Calculated properties

Calculations on As2 Cs1 F12 Tl1 (P-1) (biaxially strained by -2.4% in the (001) plane) with PBEsol yield an average electron effective mass of 1.11 m_0.

Calculations on Mg2 N4 Si1 Sn1 (I-4) (-1.6% uniaxial strain parallel to [001]) with HSE06@PBE yield a calculated direct band gap of 3.557 eV.